[SevenNet-l3i5 (machine-learned potential)] Hf₂NbTiO₈ (Pmm2, no. 25): softest optical mode frequency at q = 0 (negative if unstable) = -85.83 cm^-1
[MACE-MPA-0 (machine-learned potential)] Ta₅Nb₅N₁₂ (P321, no. 150): softest optical mode frequency at q = 0 (negative if unstable) = 58.83 cm^-1